Formula	Symmetry	System	Method	Result
C40 niobium digermanide	-	oxygen interstitial	r²SCAN	O-induced change in net cell magnetic moment (one atom added) 0.00 Bohr magnetons
Zr2Tl	P6_3/mmc, no. 194	oxygen interstitial	r²SCAN	O-induced change in net cell magnetic moment (one atom added) 0.00 Bohr magnetons
Nb3Sb	Pm-3n	interstitial O	MS2	O-induced change in net cell magnetic moment (one atom added) 0.00 Bohr magnetons
RbLaO(CO3)	P-6m2	interstitial O	r²SCAN	O-induced change in net cell magnetic moment (one atom added) 0.00 Bohr magnetons; energy above rivals with one O atom added 46 meV per atom